First-principles data

| formula | symmetry | case | functional | remark | result |
|---|---|---|---|---|---|
| gaseous SiH3(nBu) | - | name: butylsilane | G0W0@ωB97X-D3(BJ)//ωB97X-D3(BJ) | - | binding energy of occupied level 1 (counted from the highest, with levels of like energy grouped) 10.8 eV; binding energy of occupied level 2 (counted from the highest, with levels of like energy grouped) 12.0 eV; binding energy of occupied level 3 (counted from the highest, with levels of like energy grouped) 12.1 eV; binding energy of occupied level 4 (counted from the highest, with levels of like energy grouped) 12.2 eV; binding energy of occupied level 5 (counted from the highest, with levels of like energy grouped) 12.4 eV; binding energy of occupied level 6 (counted from the highest, with levels of like energy grouped) 13.1 eV |
| a free-standing (111) film of 6 cation layers cut from polar orthorhombic (Pca21) ZrO2 | - | polar axis c, with 1 × (OH⁻ added on the positive face and H⁺ added on the negative face), doped with 1 Al for Zr and 1 interstitial H per 46 Å² cell, dopants in the middle layers | r2SCAN+rVV10 | not checked against measurements | mean change on doping in the bond vectors of cation layer 1 (counted from the polarization's positive face) 0.02 Å; mean change on doping in the bond vectors of cation layer 2 (counted from the polarization's positive face) 0.04 Å; mean change on doping in the bond vectors of cation layer 3 (counted from the polarization's positive face) 0.12 Å; mean change on doping in the bond vectors of cation layer 4 (counted from the polarization's positive face) 0.25 Å; mean change on doping in the bond vectors of cation layer 5 (counted from the polarization's positive face) 0.07 Å; mean change on doping in the bond vectors of cation layer 6 (counted from the polarization's positive face) 0.01 Å |
| hexagonal WC (tungsten monocarbide) | P-6m2, No. 187 | F trapped at a vacancy of W, F coordination: 2 W + 6 C, incl. E_f(V_W) vs. elemental W, F source: HF, H₂ released | PBEsol on rescaled r2SCAN geometries | not checked against measurements | solution energy (without zero-point energy) 8.52 eV; solution energy (with zero-point energy from r2SCAN) 8.49 eV |
| (111)-oriented bixbyite In₂O₃ with a clean surface | - | reaction InCl3(THF)2* + 3 H* (on O) → In vacancy holding 3 H + InCl3(THF)2(g) at a top In atom (originally bonded to 5 O), 1.78 nm² supercell | rev-vdW-DF2//r2SCAN+rVV10 | not checked against measurements; a state may be metastable | desorption energy of the etch product 2.38 eV |
| reaction OH* → H* + O* on Ru/Si-terminated CsCl-type RuSi(110) precovered with 12.3 Si per nm² | - | supercell area of 0.97 nm² | r2SCAN+rVV10//rev-vdW-DF2 | not checked against measurements | reaction energy (each species adsorbed separately) -1.42 eV |
| hydroxylated α-Al2O3(0001), with 15.3 bridging OH per nm² | - | ordered monolayer of the silanetriol C11H27NO3Si (O-H* + R-Si(OH)3 → O-Si(OH)2R* + H2O, R = 11-aminoundecyl), 5.11 molecules per nm², 1 per cell | BEEF-vdW on rev-vdW-DF2 geometries | not checked against measurements; the silanes aren't cross-linked | reaction energy per molecule (from the uncoated surface and the gas, negative if favourable) -0.31 eV |
| hexagonal Ti₃SiC₂ (titanium silicocarbide) | P6₃/mmc, No. 194 | Mg at the Si position (Mg_Si) | RPBE on r2SCAN geometries | not checked against measurements | solution energy (against bulk Mg and bulk Si) 1.37 eV |
| the aqueous reaction NH2OH + Si(OH)3(GeH3) → Si(OH)3(ONH2) + GeH4 | - | undissociated molecules at 1 mol/L in pure water, no explicit solvent | ωB97M-V/SMD//B3LYP-D4 | checked against only a few measurements | Gibbs energy of reaction at 25 °C -97.6 kJ/mol; electronic energy of reaction -94.4 kJ/mol |